compound	symmetry	method	remark	magnetic moment per atom [μB per atom]
Ta2S	P4/ncc	r2SCAN+rVV10	-	0.0
Cu7Al	Fm-3m	r²SCAN	-	0.0
Ti3C	R-3m	GGA-PBEsol	-	0.0
Hf5C4N	R-3m	r²SCAN	-	0.0
Ta8Nb3Ge3C6As3	C2/m	r²SCAN	-	0.0
Ag2MoO4	Pnnm	r2SCAN+rVV10	-	0.0
TbZnAsO	P4/nmm	r²SCAN	4f moments left out	0.0
PaPt5Si	P4/mmm	r²SCAN	-	0.0
Sr2ScSbO6	P21/c	r²SCAN	-	0.0
CsAlO(TeO3)	Cmc21	r²SCAN	-	0.0
LiAsTeO6	P4_2nm	r2SCAN+rVV10	-	0.0
HfSiSe	P4/nmm	r2SCAN+rVV10	-	0.0
ordered In1.5Al0.5S3	I4_1/amd	r2SCAN+rVV10	-	0.0
Sc9Zr4Re23	P31m	r²SCAN	-	0.0
Sc4Zr15N20	R-3m	r²SCAN	-	0.0
Ba2ZrSe2S2	Pnma	r²SCAN	-	0.0
V2Mo4N7	P6_3mc	r²SCAN	-	0.0
Lu3Al5O12	Ia-3d	r²SCAN	-	0.0
BiAs3O9	Cc	r²SCAN	-	0.0
Zr2O	P-31m	r²SCAN	-	0.0
BeSiB2P4	I-4	r²SCAN	-	0.0
Cu2In2Se3S	C2	r²SCAN	-	0.0
CuCo5Te8	F-43m	r²SCAN	-	0.1
CsMg2SbTe	P-3m1	HSE06+D3	-	0.0
NaSr2Ti3ON5	P4/nmm	r²SCAN	-	0.0
GaZr4N4	Cmcm	r²SCAN	-	0.0
FePt4Ga3	R3	r²SCAN	-	0.0
Ca2MnPtSi2O10	P2/c	r²SCAN	-	0.0
TaCu3Po3Se	R3m	r²SCAN	-	0.0
NiB36N36	C2/m	vdW-DF-cx	-	0.0
Co8O9	P3m1	r2SCAN+U	-	0.0
Sr2CaGeI2	C2/m	r2SCAN+rVV10	-	0.0